Computed values

At the HSE06 + one-dimensional multiphonon theory level, a Ru-for-Hf substitution (RuHf) in monoclinic hafnium oxide (net spin 2 μB at charge +2 and 3 μB at charge +1) (remark: a lower electronic state was found; the host also self-traps holes; such values missed their lab check badly, and real capture can be far faster) shows a direct multiphonon capture cross-section at 300 K (hole capture at charge +1) of 1e-20 cm², a direct multiphonon capture cross-section at 150 K (hole capture at charge +1) of 6.8e-23 cm², a direct multiphonon capture cross-section at 450 K (hole capture at charge +1) of 9.3e-20 cm², a direct multiphonon capture coefficient at 300 K (hole capture at charge +1) of 6.7e-14 cm³/s and an activation energy of the capture cross-section near 300 K (hole capture at charge +1) of 0.16 eV.

According to r2SCAN + one-dimensional multiphonon theory with HSE06 coupling, interstitial H complexed with a C-for-Si substitution (H_i–C_Si) in β-silicon nitride (net spin 0 μB at charge +1 and 1 μB at charge 0) (remark: one charge is never the lowest (negative U); one vibration describes it poorly; such values missed their lab check badly, and real capture can be far faster) has a direct multiphonon capture cross-section at 300 K (hole capture at charge 0) of 2.4e-18 cm².

According to HISS + one-dimensional multiphonon theory with HSE06 coupling, N on C's site next to interstitial H in 4H-SiC in P63mc (on the quasi-cubic site of C, net spin 1 μB at charge +1 and 0 μB at charge 0) (remark: one charge is never the lowest (negative U); other routes probably dominate; such values missed their lab check badly, and real capture can be far faster) has a direct multiphonon capture cross-section at 300 K (electron capture at charge +1) of 2.5e-21 cm².

According to HSE06 + one-dimensional multiphonon theory, As on N's site next to interstitial H in wurtzite GaN in P63mc (net spin 1 μB at charge 0 and 0 μB at charge -1, in a metastable form at charge 0) (remark: one charge is never the lowest (negative U); such values missed their lab check badly, and real capture can be far faster) has a direct multiphonon capture cross-section at 300 K (electron capture at charge 0) of 2.7e-15 cm², a direct multiphonon capture cross-section at 150 K (electron capture at charge 0) of 1.9e-15 cm², a direct multiphonon capture cross-section at 450 K (electron capture at charge 0) of 3.6e-15 cm², a direct multiphonon capture coefficient at 300 K (electron capture at charge 0) of 7.1e-08 cm³/s and an activation energy of the capture cross-section near 300 K (electron capture at charge 0) of 0.02 eV.